{"compound": "Cl-elimination step cyclo[CH(SiCl3)CHCHCHCH]* → cyclo[CH(SiCl2)CHCHCHCH]* + Cl* on a CoSi(100) slab with Co/Si termination", "method": "optB88-vdW//rev-vdW-DF2", "remark": "the same calculation in rev-vdW-DF2 missed its lab check; DFT didn't follow the whole path", "activation barrier from the adsorbed reactant [eV]": 0.76, "energy of the transition state relative to the gas-phase reactant [eV]": -0.82}
{"compound": "six-coordinate site of α-AlF3(01-12)", "system": "ligand transfer F* + Si(CH3)4 → CH3* + SiF(CH3)3, which hands CH3 to a top Al atom (originally bonded to 6 F), A = 1.92 nm² per surface cell", "method": "rev-vdW-DF2//r²SCAN+rVV10", "remark": "r2SCAN+rVV10 missed its lab check on barriers; a lower path may exist; the product has a lower form", "overall barrier (largest rise from any state to a later one, desorption included) [eV]": 2.45}
{"compound": "amorphous Ga-Zn mixed oxide with a molar Ga-to-Zn ratio of 5:1", "system": "O atom (bonded to 2 Ga and 2 Zn; 3.01 Å from the defect) at interstitial H (charge +1; as a hydroxyl; nearest metals Zn at 2.4 Å, Ga at 2.6 Å, Ga at 2.6 Å, Zn at 2.8 Å and Zn at 2.8 Å)", "method": "DFT (r2SCAN)", "remark": "such values missed their lab check; a learned potential made the glass", "quadrupole coupling C_Q of ¹⁷O [MHz]": -2.60, "field-gradient asymmetry η": 0.32}
{"compound": "reaction Ir(cod)(Cp)* → Ir(Cp)* + cod* on Ir(111)", "system": "cod: 1,5-cyclooctadiene", "method": "rev-vdW-DF2", "remark": "this method missed its lab check; DFT didn't follow the whole path", "activation barrier from the adsorbed reactant [eV]": 1.73, "energy of the transition state relative to the gas-phase reactant [eV]": 0.51}
{"compound": "Mo(111) surface reaction step MoCl4(s) + SiH3(s) → MoCl3(s) + SiH3Cl(s), with (s) denoting an adsorbed surface species", "method": "optB88-vdW//rev-vdW-DF2", "remark": "this method puts whole depositions too far uphill", "reaction energy (each species adsorbed separately) [eV]": -0.10}
{"compound": "gas-phase dissociative electron attachment e⁻ + InH2(NEt2) → InH(NEt2) + H⁻", "method": "ωB97M-V//ωB97X-D3(BJ)", "remark": "not checked against measurements", "thermochemical threshold energy at 0 K [eV]": 2.31}
{"compound": "amorphous 4:2:3 indium-gallium-zinc oxide", "system": "Zn atom (with a share of the trapped electrons; neighbours O at 1.96, 2.02 and 2.04 Å; nearest metal In at 2.63 Å; 2.3 Å from the defect) at interstitial H (charge -1; as a hydroxyl; nearest metals Zn at 2.3 Å, Zn at 2.3 Å, Zn at 2.5 Å, In at 2.7 Å and In at 3.1 Å)", "method": "DFT (r2SCAN)", "remark": "a learned potential made the glass; it may ionize in a larger cell; metals trap two of the electrons, and in HSE06 such forms are almost never as stable as charge +1", "gain of s electrons in the atom's sphere (relative to the same atom without the defect)": 0.09}
{"compound": "Ta(NtBu)(NEt2)3 adsorbed on amorphous Al2O3 with 7.2 OH per nm²", "system": "coverage 0.45 per nm², reacted: TaC16H41N4 (with H2 from the surface, on O)", "method": "r²SCAN+rVV10", "remark": "not checked against measurements; one small patch, and a learned potential made the glass; the surface is metastable, as it has a lower form; other products may be lower", "reactive adsorption energy from the gas (negative if exothermic) [eV]": -2.18}
{"compound": "the reaction CHNH2* → CNH2* + H* on Al/Ni-terminated NiAl(110)", "method": "r²SCAN+rVV10//rev-vdW-DF2", "remark": "not checked against measurements", "reaction energy (each species adsorbed separately) [eV]": 0.04}
{"compound": "wurtzite Al0.67Sc0.33N(0001) film sandwiched between two Ir(110) electrodes under short-circuit boundary conditions", "system": "film: 8 cation layers, single domain, alloy ordering: zigzag minority-cation chains, electrodes: FCC Ir strained to film, interfaces: abrupt", "method": "r²SCAN+rVV10", "remark": "this method missed its lab check; includes any change in the interface's bonding", "change in the electron barrier on polarization switching (pointing away from the electrode minus toward it) [eV]": 0.65, "change in the electron barrier on polarization switching (pointing away from the electrode minus toward it, scaled to a thick film) [eV]": 0.69, "effective screening length [Å]": 0.029}
{"compound": "GaN", "system": "hydrogen interstitial paired with interstitial nitrogen (H(i)–N(i)), most stable geometry for each charge state", "method": "hybrid DFT (HSE06)", "remark": "not checked against measurements", "lowest principal value of the elastic dipole (positive if it expands the crystal) (charge 0) [eV]": 12.1, "middle principal value of the elastic dipole (positive if it expands the crystal) (charge 0) [eV]": 13.5, "highest principal value of the elastic dipole (positive if it expands the crystal) (charge 0) [eV]": 25.0}
{"compound": "amorphous 2:2:1 indium-gallium-zinc oxide", "system": "Zn atom (bonded to 6 O at 2.02 to 2.31 Å), defect-free, melt-quenched sample 6", "method": "r²SCAN with semicore states", "remark": "such values missed their lab check; a learned potential made the glass; the sign means little, as η is near 1", "quadrupole coupling C_Q of ⁶⁷Zn [MHz]": 16.7}
{"compound": "Si2Cl6 adsorbed on Si-terminated C54-TiSi2(111)", "method": "detailed balance with unit sticking on r²SCAN+rVV10//rev-vdW-DF2", "remark": "the same calculation in rev-vdW-DF2 missed its lab check on binding energies", "log10 of the desorption rate constant in s⁻¹ (200 °C)": 12.4, "log10 of the desorption rate constant in s⁻¹ (300 °C)": 13.1, "log10 of the desorption rate constant in s⁻¹ (400 °C)": 13.6}
{"compound": "reaction GaCl3(C2H4)(g) → GaCl2(C2H4)(g) + Cl(g)", "method": "CCSD(T)//ωB97X-D3(BJ)", "remark": "not checked against measurements", "bond dissociation energy at 0 K [eV]": 4.15}
{"compound": "isolated slab with 6 metal-atom layers built from bulk antipolar Pbca ZrO2 in the (010) orientation", "system": "planes indexed using lattice constants 10.1, 5.3, 5.1 Å, after adsorption of 2 H2O on each face of the 51 Å² cell", "method": "LDA on r²SCAN+rVV10 geometries", "remark": "not checked against measurements", "energy relative to the bulk monoclinic (P21/c) phase and free H2O at 0 K [meV per cation]": 109.6, "energy of the crystal that it was cut from relative to the bulk monoclinic (P21/c) phase [meV per cation]": 26.4}
{"compound": "rock salt AlN with Er on 50% of the cation sites", "system": "stress-free, one quasi-random Al24Er24N48 cell", "method": "HSE06 on r²SCAN+rVV10 geometries", "remark": "the same calculation in r2SCAN+rVV10 missed its lab check", "energy relative to the wurtzite phase [meV per formula unit]": 225.6}